DFT results

compound  symmetry  system  theory  result
Be2Sn2As3P  C2  -  PBEsol, with HSE06's band energies  momentum relaxation time τm of electrons 63 fs; mobility of electrons along the most favourable axis, calculated with full matrix elements 450 cm²/Vs; magnitude of the Seebeck coefficient at an electron concentration of 10¹⁸ cm⁻³ in that model 400 μV/K; m*_DOS (electrons, HSE06 bands) 0.70 m0; τm (holes) 150 fs; μp along the axis of maximum hole mobility, from full matrix elements 1200 cm²/Vs
titanium molybdenum carbide (Ti2Mo2C3)  C2/m  (101) surface plane  PBEsol  work function Φ 4.17 eV